Simulation summary

When a surface Pd atom (bonded to 9 Pd, and to Cl of the adsorbate; level with the adsorbate-free surface's top heavy atom; one of 2 alike) beside reacted HCl (split into Cl (on Pd) and H (on Pd)) on bare Pd(111) (coverage 0.95 per nm²) is calculated with r²SCAN ΔSCF on r²SCAN+rVV10 geometries (remark: other products may be lower), the core-level Pd 3d5/2 binding energy (from the Fermi level, calibrated to one measured line) is 335.03 eV, the core-level Pd 3d5/2 binding-energy shift (relative to the substrate's own line) is -0.05 eV, the initial-state part of the Pd 3d5/2 shift (relative to the substrate's own line) is -0.16 eV and the final-state (screening) part of the Pd 3d5/2 shift (relative to the substrate's own line) is 0.11 eV.